{"formula": "HgSe2Zn", "sg": "I-42d", "case": "zinc monovacancy (VZn), defect formation energy minimized over growth conditions", "xc": "r2SCAN+rVV10 with HSE06 band edges", "formation energy in the +4 charge state with the Fermi level at the valence band maximum [eV]": 1.75, "formation energy in the +3 charge state with the Fermi level at the valence band maximum [eV]": 1.49, "formation energy in the +2 charge state with the Fermi level at the valence band maximum [eV]": 1.17, "formation energy in the +1 charge state with the Fermi level at the valence band maximum [eV]": 1.56, "formation energy in the 0 charge state with the Fermi level at the valence band maximum [eV]": 1.43, "formation energy in the -2 charge state with the Fermi level at the valence band maximum [eV]": 2.23}
{"formula": "rutile HfO2", "sg": "P4_2/mnm", "case": "lithium interstitial (Li_{i})", "xc": "r2SCAN with HSE06 band edges", "remark": "further charges may be stable", "zero-phonon energy for hole capture at a centre of charge 0 [eV]": 5.30, "reorganisation energy λ for hole capture by a centre of charge 0 [eV]": 0.82, "⟨ħω⟩ (h⁺ capture, initial q = 0) [meV]": 74, "HR factor S, lower limit (h⁺ capture, charge state 0)": 11.0, "classical NMP hole-capture barrier (initial charge state 0) [eV]": 6.15, "PL peak position for radiative hole capture by the 0 charge state [eV]": 4.48}
{"formula": "HfFe6Ga6", "sg": "Immm", "case": "(011) surface, ending in 2 Fe over 2 Ga", "xc": "r2SCAN", "work function Φ [eV]": 4.0}
{"formula": "Sb1.25Rh0.75Te3", "sg": "R-3m", "case": "random alloy", "xc": "r2SCAN+rVV10", "ΔE_mix [meV per atom]": -1.7, "ΔH_mix/[x(1 − x)] [eV per shared site]": -0.018, "density [g cm⁻³]": 6.99, "unit-cell volume increase over the Vegard value [%]": 1.4}